formula; symmetry; case; theory; remark; result
La4GaPS2; P2/m, #10; -; r2SCAN; -; mean bond length between the La site and its 6 nearest neighbours 3.026 Å
BaLaPt2Zn2; P-3m1; -; MACE-MPA-0 (machine-learned potential); without LO-TO splitting; highest-frequency Γ mode without LO–TO splitting 166 cm^-1
Sn2GeSi5; Cmm2, #35; -; HSE03; -; calculated bandgap energy 0.58 eV
KAgO2; C2/c, #15; +1.5% equibiaxial strain in (001), other strain components zero; HSE06; -; calculated bandgap energy 2.87 eV
NaBeAs; P-6m2, #187; -; MACE-MPA-0 (machine-learned potential); -; "Hill-averaged shear modulus GH 31.14 GPa; polycrystalline Young's modulus (Hill) 76.17 GPa; elastic constant C11 136.7 GPa; elastic constant C12 31.62 GPa; elastic constant C13 8.65 GPa; elastic constant C33 70.50 GPa"
Ca4AsSbO; I4mm, #107; (100) biaxial strain, ε = +0.8%; HSE06; -; "calculated min. direct gap 2.007 eV; E_strain 1.092 meV per atom; mean in-plane stress (negative in compression) 0.882 GPa"
Al2CrN3; C2/m, #12; -; PBEsol; -; V/N 8.4 Å^3/atom
BaFeRhP2; I-4m2; -; PBEsol; -; lowest zone-centre optic mode frequency (negative when imaginary) 89.82 cm^-1
ScIr2RhB2; Cmmm, #65; -; HSE06; -; V/N 12.6 Å^3/atom
Pb2Sn2TeSSe2; Pm, #6; -; LDA; doubtful: it includes the strain energy of another functional's geometry; ΔEf -0.40 eV/atom
AgAlSiSe4; I-4, #82; -1% [001] uniaxial strain; HISS; -; calculated min. direct gap 3.715 eV
Mn2InC2; Cmmm, #65; -; HSE06; not the ground state; magnetic moment per atom 1.63 μ_B/atom
LiYTe2; I41/amd, #141; -; PBEsol; -; me* 0.30 m₀
HfTa3Pd2Si4; Cm; -; PBEsol; -; "aggregate compressional wave velocity VP 5.633 km/s; polycrystalline shear wave velocity 3.171 km/s; Debye temperature from elastic constants 424.4 K"
CsLaIn2I6; R3; +1.6% biaxial strain in the (0001) plane, other dimensions held; PBEsol; -; calculated min. direct gap 2.120 eV
SiGe; Pmna, #53; -; r2SCAN; -; "crystallographic density Dx 3.910 g cm⁻³; average nearest-neighbor distance 2.382 Å; lattice parameter a 3.925 Å; lattice constant b 7.852 Å; lattice parameter c 5.551 Å; mean Si–neighbor distance (4 nearest neighbors) 2.378 Å"